Computed values

1. MoCl4 + N2H4 → Mo(NH2NH)Cl3 + HCl (gas-phase protonolysis): CCSD(T)//ωB97X-D3(BJ) (remark: the same calculation in ωB97M-V missed its lab check on activation energies; the saddle lies below the separated products; its basis overbinds saddles with such heavy atoms, so the barrier is probably too low) activation enthalpy at 298 K relative to the separated reactants on the triplet surface -32.2 kJ/mol
2. bimolecular gas-phase abstraction step CH3 + IrCl3 → CH3Cl + IrCl2: r2SCAN-D4//ωB97X-D3(BJ) (remark: the same calculation in ωB97M-V missed its lab check on activation energies; strong spin-orbit coupling is left out) enthalpy of activation at 298 K relative to the separated reactants on the quartet path 9.6 kJ/mol
3. Pt(CH2CHCH2)2 + HCl → Pt(CH2CHCH2)Cl + CH3CHCH2 (gas-phase protonolysis): ωB97M-V//ωB97X-D3(BJ) (remark: this method missed its lab check on activation energies; a lower saddle may exist) Δ‡H at 298 K (singlet PES, referenced to separated reactants) 75.7 kJ/mol
4. gas-phase reaction BH2N(CH3)2 → BN(CH3)2 + H2: rev-vdW-DF2//PBE0-D3(BJ) (remark: the same calculation in ωB97M-V missed its lab check on main-group barriers) activation enthalpy at 298 K (one step) 354.4 kJ/mol
5. exchange reaction MoO2Br2(g) + SiH2Cl2(g) → MoO2BrCl(g) + SiH2BrCl(g): PW6B95-D3(BJ)//ωB97X-D3(BJ) (remark: not checked against measurements) Δ‡H at 298 K (singlet PES, referenced to separated reactants) 98.1 kJ/mol
6. the gas-phase reaction Si(nPr)(OMe)3 → SiH(nPr)(OMe)2 + HCHO: r2SCAN-D4//PBE0-D3(BJ) (remark: not checked against measurements) enthalpy of activation at 298 K (one step) 283.8 kJ/mol
7. gas-phase reaction MoH2Cp2 + Si(OH)(NH2)3 → MoH(OSi(NH2)3)Cp2 + H2, second reactant: a molecular model of a silanol on nitride; surface modeled: silicon nitride: PBE0-D3(BJ)//ωB97X-D3(BJ) (remark: not checked against measurements) Δ‡H at 298 K (singlet PES, referenced to separated reactants) 195.0 kJ/mol
8. gas-phase reaction MoCl5 + Si(OCH3)(OSiH3)3 → Mo(CH3O)Cl4 + SiCl(OSiH3)3, second reactant: a molecular model of a methoxy group; surface modeled: silica: PW6B95-D3(BJ)//ωB97X-D3(BJ) (remark: not checked against measurements) enthalpic barrier at 298 K from infinitely separated reactants along the doublet reaction path 20.9 kJ/mol